1. low-density a-InGaZnO₄ (ρ = 5.24 g/cm³), In atom (neighbours O at 2.10, 2.15, 2.18, 2.26 and 2.30 Å; H at 1.86 Å; nearest metal Ga at 3.00 Å; 1.86 Å from the defect) at interstitial H (charge -1; as H on metal; nearest metals In at 1.9 Å, In at 2.1 Å, Ga at 3.1 Å, Ga at 3.1 Å and Zn at 3.4 Å): r2SCAN ΔSCF (remark: not checked against measurements; a learned potential made the glass; usually not the lowest form at this charge; without the cell's charged background, about 0.2 eV higher per unit of positive charge) In 3d BE shift vs. mean In BE of the defect-free film -0.59 eV